DFT results

At the r2SCAN+D4 level, triclinic W3Se2S12 in P1 shows a shear modulus of elasticity of 16 GPa and a Young's modulus (Y) of 40 GPa.

According to DFT-LDA, CaIrAl2 in Cmcm has a spin-fluctuation repulsion parameter μₛ of 0.09.

According to r2SCAN+rVV10, orthorhombic PAt3O4 in Cccm has an E_form of -0.92 eV/atom.

At the r2SCAN+U level, monoclinic yttrium chromium niobium oxide YCrNbO6 in Pc shows a calculated energy band gap of 0.00 eV.

According to r2SCAN meta-GGA, cubic ScNbTcIn intermetallic in F-43m has a theoretical density of 7.97 g/cm^3, an E_coh of 4.98 eV/atom and an electronic density of states at the Fermi level N(EF) of 0.315 per eV per atom.

According to r2SCAN meta-GGA, monoclinic lanthanum hafnium oxide La2HfO5 in P2_1/c has a theoretical density of 7.91 g/cm^3, a signed distance to the hull of all other phases (positive above) of 16 meV/atom and an E_coh of 7.33 eV/atom.

According to r2SCAN meta-GGA, orthorhombic molybdenum silicide Mo4Si in Cmmm has an E_form of -0.14 eV/atom.

According to r2SCAN meta-GGA, MgSiO3 in P21 has a bulk elastic modulus of 59 GPa. Experiment gives MgSiO3 (akimotoite) a bulk modulus of 212 GPa (adiabatic).